At the r²SCAN level, Hf6RuSb2 (P-62m) shows a ΔH_f of -0.55 eV/atom.
According to r²SCAN, Ta5Ga2N (I4/mmm) has a ΔH_f of -0.36 eV/atom.
At the r²SCAN level, Zn2Cr7Se3S6 (P-31m) shows a ΔH_f of -0.77 eV/atom.
According to r²SCAN, Cs3LiGe9 (P4) has a ΔH_f of -0.16 eV/atom.
According to r²SCAN, LiBaN (P6_3/mmc) has a ΔH_f of -0.35 eV/atom.
According to r²SCAN, Ca4Bi2O9 (R-3c) has a ΔH_f of -2.19 eV/atom.
According to r²SCAN, Mn3Fe2B2 (I4_1/amd) has a ΔH_f of -0.18 eV/atom.
At the r²SCAN level, YHf2Zr6Al3 (P4mm) shows a ΔH_f of -0.24 eV/atom.
At the r²SCAN level, Sr2MgMn2As2O2 (I4/mmm) shows a ΔH_f of -1.85 eV/atom.
At the r²SCAN level, Cd3GeO5 (P21) shows a ΔH_f of -1.48 eV/atom.
At the r²SCAN level, WRe3CoIr3 (P-6m2) shows a ΔH_f of -0.10 eV/atom.
At the r²SCAN level, TiW (Pm-3m) shows a ΔH_f of 0.14 eV/atom.
According to r²SCAN, Tl2ZnSnO6 (Pna21) (no spin) has a ΔH_f of -1.21 eV/atom.
At the r²SCAN level, Ti2SnO (P6_3/mmc) shows a ΔH_f of -1.40 eV/atom.
According to r2SCAN+rVV10, ordered Ge0.2Si0.8C (Cmc2_1) has a ΔH_f of -0.18 eV/atom.
According to r²SCAN, Bi2Mg4O9 (P-3c1) has a ΔH_f of -2.04 eV/atom.
At the r²SCAN level, Ti2Ni3Si (P6_3/mmc) shows a ΔH_f of -0.64 eV/atom.
According to r²SCAN, Lu2HfTi3Ga3N3 (Cm) has a ΔH_f of -1.31 eV/atom.
At the r²SCAN level, Ni3CuBe2Zn (I4mm) shows a ΔH_f of -0.31 eV/atom.
According to r²SCAN, Ta7C3 (P-3) has a ΔH_f of -0.56 eV/atom.
At the r²SCAN level, YRh6Ge4 (P-6m2) shows a ΔH_f of -0.78 eV/atom.
At the r²SCAN level, NiTi2Te6 (P-3m1) shows a ΔH_f of -0.62 eV/atom.
At the r²SCAN level, YSc3O (P21/c) shows a ΔH_f of -1.21 eV/atom.
According to r²SCAN, Hf7SiO16 (F-43m) has a ΔH_f of -3.62 eV/atom.
At the r²SCAN level, Ti6SnO (P63/m) shows a ΔH_f of -0.87 eV/atom.
According to r²SCAN, Ti6SnN3 (P63/mmc) has a ΔH_f of -1.32 eV/atom.
At the r2SCAN+rVV10 level, Y5C2Te3 (P6_3/mmc) shows a ΔH_f of -1.19 eV/atom.
At the r²SCAN level, W5O12 (P2_1) shows a ΔH_f of -2.11 eV/atom.
According to r2SCAN+rVV10, Mg3Al2SnTe8 (P-4) has a ΔH_f of -0.64 eV/atom.
At the PBEsol level, Hf2Ti3ZnB8 (R-3m) shows a ΔH_f of -0.94 eV/atom.
According to r²SCAN, Ta2CoB3 (P6/mmm) has a ΔH_f of -0.57 eV/atom.
As measured, ZrN (Fm-3m) has a formation enthalpy of -365.5 kJ/mol (298 K). According to r²SCAN, cubic zirconium mononitride has a ΔH_f of -1.94 eV/atom.